DFT results

nickel silicide NiSi2 in Fm-3m, #225, vacancy-assisted Ti migration, substituting for Ni, as a complex with a vacant Ni site; RPBE on r2SCAN geometries (remark: not checked against measurements; an upper bound; activation energies built on it missed their lab check); 3D migration barrier: 1.81 eV; maximum saddle-point energy of the dopant-moving jumps, with the lowest dopant–vacancy pair as zero: 1.75 eV
rock-salt MgO, Pt(i), at the energy minimum of the migration path; r2SCAN (remark: not checked against measurements); algebraically smallest eigenvalue of Pij, the elastic dipole tensor, in the 0 charge state (positive if the crystal expands): 29.2 eV; intermediate principal elastic dipole component, charge 0 (sign convention: positive = expansive): 36.2 eV; largest principal value of the elastic dipole tensor in charge state 0 (positive for lattice expansion): 48.2 eV
amorphous In-Ga-Zn-O (In:Ga:Zn = 2:1:2), Ga atom (neighbours O at 1.84, 1.97, 1.99 and 2.19 Å; H at 1.56 Å; nearest metal Ga at 3.07 Å; 1.56 Å from the defect) at an O vacancy with one H 2.9 Å away (charge -1; as H on metal; the missing O was bonded to 2 Ga and 1 Zn; the metals nearest to the vacant site are In at 2.1 Å, In at 2.1 Å, Zn at 2.2 Å, Zn at 3.3 Å and Ga at 3.4 Å); LAK on r2SCAN geometries (remark: such values missed their lab check; a learned potential made the glass; it may ionize in a larger cell; metals trap two of the electrons, and in HSE06 such forms are almost never as stable as charge +1; includes a lasting rearrangement of the glass; the sign means little, as η is near 1); gallium-71 quadrupolar coupling C_Q: 18.7 MHz; electric-field-gradient (EFG) asymmetry η: 0.93
the aqueous cleavage of the Si-B bond of Si(OH)3-BH3⁻ (a cluster model of boron-doped silicon) by F⁻, 3 further explicit waters, etchant at 1 mol/L, an alternative to the lowest path found, direct path with no adduct; ωB97M-V/SMD//B3LYP-D4 (remark: this method missed its lab check; continuum solvation is poor at so high a charge); ΔG‡(25 °C, largest rise from reactants or any earlier minimum): 153.5 kJ mol⁻¹
Si(100)-(2×1) with one Si–OH and one Si–H on every dimer (same-side OH ordering along the row), reaction O-H* + O-InMe2* → (O)2InMe* + CH4 (later ligand exchange; following O-H* + InMe3 → O-InMe2* + CH4; the grafted In is bonded to one O and one OH of the surface), 1.18 nm² supercell; transition-state theory on r2SCAN+rVV10 (remark: this method missed its lab check on barriers); log₁₀(k/s⁻¹) for barrier crossing at 100 °C: -0.7; log₁₀(k/s⁻¹) for barrier crossing at 200 °C: 2.1; log₁₀(k/s⁻¹) for barrier crossing at 300 °C: 3.9; log₁₀(k/s⁻¹) for barrier crossing at 400 °C: 5.2
fluorinated (-111) facet of m-HfO2 (θ_F = 18.3 nm⁻²), Cl atom (in a molecule with no bond to the surface; bonded to 2 F) of intact adsorbed ClF3, adsorption density 0.76 nm⁻²; HSE06 ΔSCF on r2SCAN+rVV10 geometries (remark: its lab check passed, but had no case like this; the surface is metastable, as it has a lower form; partly dissociated, with a bond stretched by over 18%; a bond of the surface opens; less sure, as electrons probably drifted into a level that the hole pulls down; a charge-transfer final state, so the main line may lie higher; functionals disagree widely); Cl 2p3/2 binding energy (referenced to the vacuum level of the adsorbate-free surface, calibrated to one measured line): 213.09 eV
GaAl3P4 in P-43m, interstitial As, an ordered alloy; r2SCAN with HSE06 band edges (remark: a lower state may be missing; such peaks were too low in GaN); PL peak position for radiative hole capture by the -1 charge state: 1.28 eV
Sc-Al compound ScAl in Pm-3m, #221, vacancy-assisted Os migration, substituting for Al, as a complex with a vacant Al site; r2SCAN (remark: this method missed its lab check); extrinsic diffusion activation energy (fixed vacancy concentration): 2.86 eV
hydroxylated α-cristobalite SiO2(101) (single silanols, 4.9 OH/nm²), band of the Si-O stretch of O bonded to Mg and Si (one mode per cell) at the reacting site after the step Mg-O-H* + HfCl4 → Mg-O-HfCl3* + HCl (earlier: MgCp2 binds at O-H and loses Cp as CpH, then H2O replaces the grafted group's Cp with OH, releasing CpH), cell area 1.6 nm²; rev-vdW-DF2 (remark: not checked against measurements; the product may have lower forms); IR band intensity per simulation cell (electric field along the surface normal): 140 km/mol
pristine Rh(111), band of the antisymmetric Rh-N stretch of N bonded to two C and two Rh (mixed with the skeletal bend at N bonded to two C and two Rh; one mode per cell) at the reacting site before the step NMe2* + H* → HNMe2 (earlier: HNMe2 dissociates at a bond to H), cell area 1.0 nm²; PBEsol (remark: not checked against measurements); IR band intensity per simulation cell (electric field along the surface normal): 0.0 km/mol
CoSi2(111) (bare, Si-Co-Si termination), Cl atom (in Cl5W; bonded to W; Cl-W 2.37 Å) of reacted WCl6 (split into Cl5W (on Co and Si) and Cl (on Si)), adsorption density 0.91 nm⁻²; r2SCAN on r2SCAN+rVV10 geometries (remark: other products may be lower); Q_Bader of Cl (ground state): -0.51 e
Al at the Σ3 (111)[1-10] symmetric tilt grain boundary in bcc W, substituting for W, 2.87 solute atoms per nm²; PBEsol + spin-orbit coupling + Landauer transport (remark: the same calculation in r2SCAN missed its lab check on pure metals' clean boundaries; the functionals differ widely on the added resistance; may not be converged); ΔγGB (specific resistance change from the clean GB): 0.43 fΩ m²; RA product: 1.88 fΩ m²; electron reflection coefficient R (mean): 59.8 %; Landauer conductance per unit cross-sectional area: 0.3185 ×10¹⁵ S/m²
TiAlN2 in I41/amd, Br trapped at a vacancy of Ti, Br next to 6 N and 3 Ti and 1 Al, one Al atom moved from its own site to a site of Ti; r2SCAN (remark: rough, from a coarse k-mesh); defect relaxation volume: 12.6 Å³
amorphous HfOF2, reaction Hf* + F* + C2H6(g) → Hf(C2H5)* + HF(g) at a top Hf atom (originally bonded to 6 F), 1.39 nm² cell; rev-vdW-DF2//r2SCAN+rVV10 (remark: not checked against measurements; a state may be metastable; one site of one small amorphous model); ΔE_rxn for the ligand-uptake step: 2.36 eV
bixbyite Y2O3, (N(O) + Va(Y)) complex, charge +2, C1 symmetry, local vibrational mode: the highest of 3; PBEsol at r2SCAN's lattice (remark: its lab check passed, but had no case like this); harmonic vibrational frequency: 1293 cm⁻¹
Ir(111) with a (2×2) O adlayer at quarter-monolayer coverage in fcc hollows, band of the C-C stretch of CH bonded to two C, Ir and Pt (mixed with the C-C stretch of CH bonded to two C and Pt; bend of CH bonded to two C, Ir and Pt; one mode per cell) at the reacting site after the step Pt(MeCp)Me3 → C9H15Pt* + H* (Pt(MeCp)Me3 dissociates at a C-H bond of the ring's methyl), cell area 1.0 nm²; rev-vdW-DF2 (remark: not checked against measurements; the product may have lower forms); IR band intensity per simulation cell (electric field along the surface normal): 1.0 km/mol
amorphous In-Ga-Zn oxide (In:Ga:Zn = 10:1:1), O atom (bonded to 3 In and 1 Zn; 3.38 Å from the defect) at an O vacancy holding one H (charge +1; as H on metal; the missing O was bonded to 4 In; nearest metals In at 2.1 Å, In at 2.1 Å, In at 2.5 Å, In at 2.9 Å and Zn at 3.7 Å); LAK on r2SCAN geometries (remark: such values missed their lab check; a learned potential made the glass); ¹⁷O quadrupolar coupling constant C_Q: -1.57 MHz
anatase (TiO2), Ni(Ti), net spin moment: 2 μB for charge +2, 1 μB for charge +1; HISS (remark: the same atoms are lower as another defect; such values missed their lab check); vertical transition energy for radiative electron capture, initial charge state +2: 1.95 eV
amorphous organosilicate dielectric (SiCOH) containing one -CH3 group per silicon atom (simulated as Si22C22O33H66), reaction Si-O + CH3OH → Si-OCH3 + H-O of one molecule with one Si-O bond, precursor complex at one typical site, r(Si–O) = 1.63 Å, first shell of attacked Si: 3 O + 1 C, of leaving O: 2 Si, θ(Si–O–Si) = 130°; r2SCAN+rVV10 (remark: the glass is a bond-switching model); Si···O separation of the attacked centre and the leaving atom: 1.64 Å; Si···O separation of the attacked centre and the guest molecule's O: 3.95 Å; internuclear distance r from the transferred H to the O of the attacking molecule: 0.97 Å; r(leaving O···transferred H): 1.92 Å
LaCl3(10-10) surface, reaction La(THF)* + THF(g) → La(THF)2* at a top La atom (originally bonded to 8 Cl), 1.96 nm² surface cell; rev-vdW-DF2//r2SCAN+rVV10 (remark: not checked against measurements; a state may be metastable); ΔE_rxn for the ligand-uptake step: -0.46 eV
I/Ge(100), coverage 1.6 I nm⁻², adsorbed on the clean p(2×2) buckled-dimer reconstruction, removal of one surface atom as GeI2(g), 1.28 nm² surface cell; rev-vdW-DF2//r2SCAN+rVV10 (remark: not checked against measurements; an upper bound); removal energy at the easiest site found, with any ligands taken from the surface: 3.25 eV
single O adatom on a MoTe2 monolayer; r2SCAN+rVV10 (remark: not checked against measurements); ΔE_ads from the free atom (negative = exothermic): -2.740 eV
nickel silicide Ni2Si in Pnma, #62, Ag(Ni), most favorable crystallographically distinct site, rich conditions limited only by the pure elements or spontaneous vacancies, no other intermetallics or compounds included; RPBE on r2SCAN geometries (remark: not checked against measurements); Ag impurity formation energy in the Ni-rich limit, referenced to bulk Ag: 1.89 eV; Ag impurity formation energy in the Si-rich limit, referenced to bulk Ag: 1.12 eV
zincite (ZnO), (Cu(Zn) + Si(Zn)) complex, charge +2, spin 1/2, about C1 symmetry, nucleus: Zn with 4 O at 1.96 to 2.00 Å, 3.18 Å from the atom with the most spin; r2SCAN on HSE06 geometries; ⁶⁷Zn electric quadrupole coupling e²qQ/h: 5.57 MHz; Voronoi spin population of the atom: 0.009 electrons